Simulation summary

r²SCAN ΔSCF on r²SCAN+rVV10 geometries gives a surface O atom (bonded to Si, and to Si of the adsorbate; 0.4 Å below the adsorbate-free surface's top heavy atom) beside the adsorbed product of the step O-SiPh(OMe)2* + H2O → O-SiPh(OH)(OMe)* + MeOH (earlier: SiPh(OMe)3 binds at O-H and loses OMe as MeOH) on α-cristobalite SiO2(101) with 4.9 single silanols per nm² (coverage 0.61 per nm²) (remark: its lab check passed, but had no case like this; the product may have lower forms) a core-level O 1s binding energy (from the vacuum level of the adsorbate-free surface, calibrated to one measured line) of 537.79 eV, a core-level O 1s binding-energy shift (relative to the substrate's own line) of -0.18 eV, an initial-state part of the O 1s shift (relative to the substrate's own line) of -0.06 eV and a final-state (screening) part of the O 1s shift (relative to the substrate's own line) of -0.12 eV.
optB88-vdW//rev-vdW-DF2 gives SiH₂Cl adsorbed on the Si-terminated C54-TiSi₂(111) surface precovered with 8.8 Si atoms/nm² (lateral cell area: 1.36 nm²) (remark: the same calculation in rev-vdW-DF2 missed its lab check on clean surfaces) a formation energy (against SiH4(g), HCl(g) and H2(g)) of -1.44 eV and a change in adsorption energy from the clean surface (positive if weaker) of -0.09 eV.
r²SCAN predicts that R3m InGaZnO₄ with Sb substituted for 6.25% of the Zn atoms (7.7×10²⁰ cm⁻³) (crystalline, separate Ga and Zn layers, periodic dopants (q = 0, site sym. m), undoped r2SCAN cell, w/o SOC) (remark: the same calculation in HSE06 missed its lab check) has an optical effective mass along c (undoped host with as many electrons in rigid bands) of 0.395 m_e and an optical effective mass perpendicular to c (undoped host with as many electrons in rigid bands) of 0.389 m_e.
PBE0-D3(BJ)//ωB97X-D3(BJ) gives the gas-phase dissociation PH2(OH) → PH(OH) + H (remark: not checked against measurements) a bond dissociation energy at 0 K of 3.11 eV.